r2SCAN+rVV10 run on monoclinic SnGeSTe (Pm, no. 6), two-dimensional structure, 1L finished: formation energy = -0.18 eV/atom
DFT (PBEsol) run on tetragonal BeCdPb2As4 (I-42m, no. 121) finished: formation energy = 0.04 eV/atom
PET-OMAD-S (machine-learned potential) run on triclinic ordered InAs0.375Sb0.625 (P-1, no. 2) finished: formation energy = -0.01 eV/atom
r2SCAN meta-GGA run on tetragonal Hf5SnSb2 (I4/mcm, no. 140) finished: formation energy = -0.51 eV/atom
DFT (PBEsol) run on Mn3Pt4Ni4 (Immm) finished: formation energy = -0.14 eV/atom
PET-OMat-S (machine-learned potential) run on Zr2WCrMo2 (C2/m) finished: formation energy = -0.10 eV/atom
MACE-MPA-0 (machine-learned potential) run on Co3Pt4Ni2 (C2/m) finished: formation energy = -0.09 eV/atom
DFT-LDA run on AcHO2 (P21/m) (remark: doubtful: it includes the strain energy of another functional's geometry) finished: formation energy = -2.86 eV/atom
SG4 run on monoclinic ordered MoSe0.5Te1.5 (Pm, no. 6), two-dimensional structure, 1L (remark: doubtful: it includes the strain energy of another functional's geometry) finished: formation energy = -0.37 eV/atom
r2SCAN meta-GGA run on Al8C2S3O5 (P1) finished: formation energy = -1.87 eV/atom
BEEF-vdW run on tetragonal Ni4In2Sn5Bi (P-42m, no. 111) (remark: doubtful: it includes the strain energy of another functional's geometry) finished: formation energy = -0.08 eV/atom
rev-vdW-DF2 run on monoclinic ordered HgSe0.25S0.75 (Pm, no. 6) finished: formation energy = -0.15 eV/atom
AM05 run on trigonal Sr2Ni3 (P-3m1, no. 164) (remark: doubtful: it includes the strain energy of another functional's geometry) finished: formation energy = -0.03 eV/atom
r2SCAN meta-GGA run on rhombohedral Ca4Pd3AuAl4Ge4 (R3m, no. 160) finished: formation energy = -0.63 eV/atom
DFT (PBEsol) run on orthorhombic Pd11PtAl4 (Amm2, no. 38) finished: formation energy = -0.66 eV/atom
r2SCAN meta-GGA run on PtNi3Al6 (P3m1) finished: formation energy = -0.75 eV/atom